[GGA-PBEsol] Tl2ThSnS4 (P2/m): cell volume per atom = 27 A^3/atom
[r²SCAN] VPd2Pt (P4/mmm), -2.4% equibiaxial strain in (100), other strain components zero: electronic density of states near the Fermi level (within about 0.2 eV) = 0.820 states/eV per atom, Fermi-surface average of vF = 2.989 10⁵ m/s, degree of spin polarisation around EF = 71.88 %, maximum spin magnetic moment on a single atom = 1.615 Bohr magnetons, E_strain = 26.41 meV/atom, average in-plane stress (tensile positive) = -12.86 GPa
[vdW-DF3-opt1] Ga4BAs5 (I-4): formation energy per atom = -0.2 eV per atom
[HSEsol] Sc2MgZn (P4/mmm) (remark: doubtful): Fermi-surface average of vF = 3.402 10⁵ m/s
[r²SCAN+SOC] SrRhSi6 (P4/mmm), in the unit cell of SrRhAl6 (remark: doubtful: a control may not isolate what it is meant to, or may not be quite as described): electronic density of states near the Fermi level (within about 0.2 eV) = 0.282 states/eV per atom
[GGA-PBEsol] KLaSnF6 (P3): Debye temperature from elastic constants = 277.5 K
[HSE] A15 V3As (Pm-3n): formation energy per atom = -0.6 eV per atom
[GGA-PBEsol] ScLiZnAl (F-43m): cell volume per atom = 16 A^3/atom
[r²SCAN] ZrAgZn2 (Fm-3m): electronic density of states near the Fermi level (within about 0.2 eV) = 0.425 states/eV per atom, Fermi-surface average of vF = 5.438 10⁵ m/s, Drude plasma energy ħω_p averaged over directions = 4.828 eV, (ρλ)_avg over directions = 12.79 10⁻¹⁶ Ω m²
[r²SCAN] Sr2Mg3O5 (Immm): longest Sr–X distance (X = first-shell neighbor) = 2.729 Å
[HSE06+D3] LuScTe2BrCl (Pmm2): longest Lu–X distance (X = first-shell neighbor) = 3.005 Å
[MS1] Pt5Rh (P4/mmm): electronic density of states near the Fermi level (within about 0.2 eV) = 1.603 states/eV per atom